r2SCAN meta-GGA run on PbS6Ta3 [P63/mcm] finished: volume = 21.8 Å³ per atom
HSE06 hybrid DFT run on Mo4O19Sr7 [C2/m] finished: heat of formation = -2.58 eV/atom
revTPSS run on Sc3Mg2Tc [Cmmm] finished: volume = 20.9 Å³ per atom
r2SCAN meta-GGA run on Ca4GaSi3 [Pmm2] finished: transport spin polarisation Pt (negative for minority spin) = 0.00 %, ωp,min over all directions = 0.60 eV, largest principal plasma frequency = 3.34 eV, bulk resistivity times mean free path, ρ0λ = 44.4 10⁻¹⁶ Ω m², (ρλ)_min (best transport axis) = 23.4 10⁻¹⁶ Ω m², resistivity times electron mean free path along the axis where the product is largest = 513.2 10⁻¹⁶ Ω m²
HSE06 hybrid DFT run on Ga4Mg3O9 [P-1] finished: calculated band gap Eg = 4.13 eV
r2SCAN meta-GGA run on Mo7Tc [P4/mmm], (100) surface finished: surface energy γ = 2.97 J m⁻²
Boltzmann equation in r2SCAN run on Dy6OPt2 [P21/c] (remark: without scattering by electrons or spins; metallic, and in good metals electrons carry most of the heat; the lattice part leaves out scattering by electrons, so may be too high) finished: anisotropy factor κ_lat(max)/κ_lat(min) at room temperature from the BTE with the r2SCAN meta-GGA = 1.16, worst-direction phonon thermal conductivity kph at room temperature (Boltzmann transport, r2SCAN) = 1.00 W/m-K, avg. lattice thermal conductivity (LTC) at room temperature with the r2SCAN meta-GGA = 1.1 W/m-K
r2SCAN meta-GGA run on NP2Zr6 [P-62m] finished: width of the hyperbolic energy window = 0.00 eV, C* value in CIELAB colour space = 4, lightness L* = 79, a* (+ red, − green) = -1, CIE 1976 colour parameter b* = 4, minimum plasma frequency over polarization directions = 1.66 eV
r2SCAN, from the Fermi surface run on Ni3Sc2Si [R-3m] finished: direction-averaged plasma frequency = 4.50 eV
Boltzmann equation in r2SCAN+U+rVV10 run on VMoO5 [P4/n] (remark: without scattering by spins) finished: smallest principal value of the r2SCAN+U+vdW lattice thermal conductivity tensor at room temperature = 2.93 W/m-K, r2SCAN+U+vdW anisotropy of κ_lat at room temperature (max/min over directions) = 2.45, orientation-averaged phonon thermal conductivity at room temperature calculated with vdW-corrected r²SCAN+U = 5.75 W/m-K
r2SCAN+rVV10 run on Y6Ir5 [Immm] finished: volume = 21.3 Å³ per atom
r2SCAN+rVV10 run on Cd3Se2S [Cmc21] finished: bulk elastic modulus = 57 GPa
r2SCAN meta-GGA run on La4N5Ta [I4] finished: ωp,min over all directions = 2.98 eV, largest principal plasma frequency = 3.92 eV, ωp,a = 2.98 eV, plasma frequency along the b axis = 2.98 eV, c-axis plasma energy ħω_p = 3.92 eV, rms Fermi velocity = 4.78 10⁵ m/s
Boltzmann equation in r2SCAN, with Mg's mass set to 200.6 run on MgHg2Te3 [Cc], temperature: 300, mass of: Mg, mass: 200.6 finished: four-phonon scattering fraction for heat-carrying modes at room temperature from the Boltzmann transport equation with r2SCAN and an altered atomic mass for one element = 37.0 %, mean free path above which phonons carry half of the heat at room temperature (Boltzmann transport equation, r²SCAN, altered mass for one element) = 25.0 nm, r2SCAN phonon thermal conductivity in the a direction at room temperature from Boltzmann transport theory with one element's mass artificially altered = 0.75 W/m-K, b-direction κph at room temperature from the Peierls–Boltzmann equation at the r²SCAN level, with one element assigned a different atomic mass = 0.72 W/m-K, phonon thermal conductivity in the c direction at room temperature from the BTE with r2SCAN force constants and one element assigned a different mass = 0.78 W/m-K
HSE06 hybrid DFT run on AlF5Mn [Cmcm] finished: heat of formation = -3.38 eV/atom
r2SCAN+rVV10 run on Ag2AsCuTe4 [I-42m] finished: heat of formation = 0.03 eV/atom